First-principles data

Q: What does r2SCAN give for triclinic Ge13PPdSi17 (space group #1)?
A: The mean Bader charge (Pd) is -0.74 e, the mean Bader charge (Ge) is -0.15 e, the mean Bader charge (Si) is 0.21 e and the mean Bader charge (P) is -0.87 e.

Q: What does r2SCAN give for TlCuMnS2 (space group I-4m2)?
A: The energy above hull is 0.0 meV/atom, the cohesive energy is 3.70 eV/atom, the density is 6.24 g/cm³ and the formation energy with spin-orbit coupling is -0.644 eV/atom.

Q: What does r2SCAN give for monoclinic LaVO2(IO3)4·H2O (space group #4)?
A: The electrons per atom (filled shells, La 5d) is 1.1, the band centre from the valence band top (filled shells, La 5d) is -3.09 eV, the electrons per atom (filled shells, La 4f) is 0.2, the band centre from the valence band top (filled shells, La 4f) is -1.92 eV, the electrons per atom (filled shells, V 3d) is 2.9 and the band centre from the valence band top (filled shells, V 3d) is -2.84 eV.

Q: What does r2SCAN+rVV10 give for Na2SrAg2Sb2 (space group R-3m)?
A: The formation energy is -0.6 eV/atom.